Q: What does optB86b-vdW on r²SCAN geometries give for chromium incorporated on the tantalum sublattice in tantalum hemicarbide in P-3m1 (chemical potentials bounded by the elemental phases or spontaneous vacancy formation, competing compounds not considered) (remark: not checked against measurements)?
A: The heat of solution of bulk chromium at the Ta-rich limit is 1.45 eV and the heat of solution of bulk chromium at the C-rich limit is 0.46 eV.

Q: What does r²SCAN+rVV10 give for the etch step *RuO + *Cl → RuOCl(g) (the Ru is an adatom, and takes Cl from the terrace) on Ru(10-10) with 1.1×10¹⁴ Cl/cm² on its terrace (0.92 nm² slab cell) (remark: r2SCAN+rVV10's magnetism here may be an artefact; the saddle may be that of another motion)?
A: The interatomic Ru-Cl distance in the activated complex (bond made by the reaction) is 3.33 Å, the r‡(Ru-Cl), shorter of two cleaved bonds is 2.30 Å, the Ru-Cl distance at the transition state, a bond that the reaction breaks, longer of two is 3.31 Å and the lower bound for the TS imaginary mode (magnitude) is 91 1/cm.

Task: estimate the r²SCAN+rVV10 result for the short-circuited NiAl(001)/wz-Zn0.67Mg0.33O(0001)/NiAl(001) heterostructure with each electrode terminated by its Ni plane (t = 8 cation layers, ordered zigzag chains of minority cations, NiAl (CsCl type) strained to film, monodomain, abrupt interfaces) (remark: this method missed its lab check; a band edge is near the Fermi level in r2SCAN+rVV10, so carriers may spill into the film; includes any change in the interface's bonding).
Answer: ferroelectric modulation of the electron barrier height (polarisation away from minus towards the electrode) -0.45 eV and effective screening length λ_eff -0.023 Å

Q: What does rev-vdW-DF2 give for H adatom on the Si-terminated (011) facet of RhSi in the MnP structure type, with lattice parameters b < a < c and 8.8 Cl atoms per nm² preadsorbed (slab cell with a surface area of 1.58 nm²)?
A: The net Bader charge of the adsorbate is -0.04 e, the change in surface work function after adsorption is -0.02 eV and the highest unscaled harmonic adsorbate frequency ω_max is 1933 1/cm.

Q: What does GGA-PBEsol give for a bismuth adatom on hafnium (0001) (remark: the same calculation in r2SCAN+rVV10 missed its lab check on barriers)?
A: The ΔE_hop, easy direction is 0.096 eV.

Q: What does ωB97X-D3(BJ) give for the gas-phase ligand exchange Pt(CH3)3Cp + SiH3N(CH3)2 → Pt(N(CH3)2)(CH3)2Cp + SiH3CH3?
A: The reaction entropy ΔSr (298 K, 1 bar) is -50.6 J/(mol K) and the ΣZPE(products) − ΣZPE(reactants) is -0.5 kJ/mol.

Task: estimate the rev-vdW-DF2 result for the dissociation of adsorbed HCOOH into adsorbed CHOH and O on Rh(111) at an EtCp precoverage of 1.9 nm⁻² (slab cell with a surface area of 1.57 nm²) (remark: this method missed its lab check on clean surfaces' barriers).
Answer: forward activation barrier from the adsorbed reactant 0.86 eV and reverse barrier height, Eb,rev, from products at infinite separation on the surface 0.66 eV

Q: What does r²SCAN give for a Ti atom (bonded to 1 C at 2.12 Å, 1 Cl at 2.43 Å, 4 Al at 2.64 to 3.09 Å and 1 Hf at 3.24 Å; bonded to the added Cl; in the electrode's outer plane) at Cl on O's site (2.2 Å into the monoclinic HfO2(001) from the electrode's outer plane) in a stack of monoclinic HfO2(001) between Ti3AlC(001) electrodes (remark: one small model of the interface; the stack's own moments are left out)?
A: The topological (Bader) charge of Ti in the ground state is 1.03 e.

Q: What does r²SCAN+rVV10 give for the reaction Si-O + NH3 → Si-NH2 + H-O of one molecule with one Si-O bond in ZrSiO4 (amorphous) (TS, representative 1.64 Å bond, attacked Si with 4 O neighbours, leaving O with 1 Si + 2 Zr neighbours at 113° and 132° to the bond) (remark: a learned potential made the glass; other bonds change too)?
A: The separation between the Si under attack and the departing O is 1.72 Å, the d(Si–N) between the attacked atom and the N from the molecule is 2.40 Å, the d(N_molecule–H_transferred) is 2.35 Å and the distance between the leaving O and the transferred H is 1.04 Å.

Task: estimate the r²SCAN with semicore states result for an O atom (bonded to 1 In and 3 Zn at 1.97 to 2.11 Å) in amorphous In-Zn oxide (In:Zn = 1:5) (defect-free, quenched sample 4) (remark: such values missed their lab check; a learned potential made the glass).
Answer: ¹⁷O C_Q 3.19 MHz

Task: estimate the RPBE on r²SCAN geometries result for solute Be atoms in tantalum mononitride in P-6m2 (chemical potentials bounded by the elemental phases or spontaneous vacancy formation, competing compounds not considered) (remark: the same calculation in r2SCAN missed its lab check; this route is in doubt).
Answer: equilibrium activation energy Q for diffusion via Ta vacancies in the Ta-rich limit, measured from its lowest-energy site 4.43 eV and equilibrium Ea for Ta-vacancy-assisted diffusion from the ground-state site, N-rich 2.53 eV

Q: What does r²SCAN+rVV10 give for a suspended 8-cation-layer-thick membrane cut parallel to the (100) plane of polar orthorhombic HfO2 (Pmn2_1) (Miller indices referred to a 3.4 × 5.1 × 3.8 Å cell, 3 H2O adsorbed per 39 Å² surface cell on each side) (remark: not checked against measurements)?
A: The (d_1,2 − d_bulk)/d_bulk for cation planes numbered from the surface (mean over both sides of the slab) is -3.9 %, the (d_2,3 − d_bulk)/d_bulk for cation planes numbered from the surface (mean over both sides of the slab) is 1.6 %, the (d_3,4 − d_bulk)/d_bulk for cation planes numbered from the surface (mean over both sides of the slab) is -0.9 % and the (d_4,5 − d_bulk)/d_bulk for cation planes numbered from the surface (mean over both sides of the slab) is 1.0 %.